Simulation summary

With r2SCAN, we obtain for orthorhombic Sr<sub>2</sub>Rh<sub>2</sub>Cu (space group Immm) a mean Sr Bader volume of 19.3 Å3, a mean Rh Bader volume of 26.0 Å3 and a mean Cu Bader volume of 20.1 Å3.
With r2SCAN, we obtain for Sc3Pd2Al7 (space group R-3m) a mean Sc Bader volume of 12.7 Å3, a mean Pd Bader volume of 27.5 Å3 and a mean Al Bader volume of 16.3 Å3.
Calculations on monoclinic Tl<sub>3</sub>CrS<sub>3</sub> (space group P2<sub>1</sub>/m) with r2SCAN+rVV10 yield a mean Tl Bader volume of 28.9 Å3, a mean Cr Bader volume of 10.1 Å3 and a mean S Bader volume of 23.5 Å3.
With r2SCAN, we obtain for trigonal CaZn<sub>2</sub>F<sub>6</sub> (space group P-31m) a mean Ca Bader volume of 12.1 Å3, a mean Zn Bader volume of 8.5 Å3 and a mean F Bader volume of 14.6 Å3.
With r2SCAN, we obtain for tetragonal Y<sub>2</sub>Au<sub>2</sub>Al (space group P4/mbm) a mean Y Bader volume of 15.4 Å3, a mean Au Bader volume of 29.6 Å3 and a mean Al Bader volume of 22.7 Å3.
Calculations on Sc12Fe6In (space group Im-3) with r2SCAN yield a mean Sc Bader volume of 14.6 Å3, a mean Fe Bader volume of 26.2 Å3 and a mean In Bader volume of 42.7 Å3.
Calculations on monoclinic Rb<sub>2</sub>NaIn<sub>3</sub>Br<sub>6</sub> (space group C2/m) with r2SCAN+rVV10 yield a mean Rb Bader volume of 28.7 Å3, a mean Na Bader volume of 10.1 Å3, a mean In Bader volume of 33.1 Å3 and a mean Br Bader volume of 42.6 Å3.
With r2SCAN, we obtain for Y8RuAu2 (space group C2/m) a mean Y Bader volume of 20.4 Å3, a mean Ru Bader volume of 45.4 Å3 and a mean Au Bader volume of 42.1 Å3.